PET-OMat-S (machine-learned potential) run on MoGeSi (010) surface [P21/m], t_film = 5.1 Å finished: surface energy = 1.9 J/m²
PW91 run on InAl2Sb3 (11-20) surface [P3m1], t_film = 6.6 Å (remark: doubtful: it includes the strain energy of another functional's geometry) finished: surface energy = 0.5 J/m²
DFT-PBE run on Pb4S2SeTe (11-20) surface [R3m], t_film = 4.4 Å finished: surface energy = 0.2 J/m²
DFT-PBEsol run on KTiSe2 (11-20) surface [R3m], t_film = 5.6 Å finished: surface energy = 0.4 J/m²
PET-MAD-S 1.6 (machine-learned potential) run on FeSi-type AuBe (001) surface, t_film = 9.3 Å finished: surface energy = 1.2 J/m²
DFT-PBEsol run on ReRu (10-10) surface [P-3m1], t_film = 7.1 Å (remark: doubtful: it includes the strain energy of another functional's geometry) finished: surface energy = 3.4 J/m²
PET-OMAD-S (machine-learned potential) run on titanium(IV) carbide (0001) surface [P63/mmc], t_film = 8.6 Å finished: surface energy = 1.9 J/m² [experiment: TiC (Fm-3m): mean surface energy 1.19 J/m² (polycrystal)]
PET-OMat-S (machine-learned potential) run on MnCo (11-20) surface [P-6m2], t_film = 6.1 Å finished: surface energy = 2.8 J/m²